{"formula": "bare MgO(100)", "case": "ordered monolayer of the alcohol C12H26O (R-OH → RO* + H*, R = dodecyl, H* on a surface anion), 3.79 molecules per nm², 1 per cell", "xc": "r2SCAN+rVV10 on rev-vdW-DF2 geometries", "remark": "not checked against measurements; protons moved, so the layer isn't quite the equation's product", "reaction energy per molecule relative to the uncoated surface and gas-phase molecules (negative = favorable) [eV]": -1.69}
{"formula": "pristine (110) face of NiAl", "case": "ordered monolayer of the thiol C12H23F3S (R-SH → RS* + ½ H2, R = 12,12,12-trifluorododecyl), molecules packed at 3.46 per nm², 2 to a cell", "xc": "optB88-vdW on rev-vdW-DF2 geometries", "remark": "not checked against measurements", "reaction energy per molecule relative to the uncoated surface and gas-phase molecules (negative = favorable) [eV]": -2.58}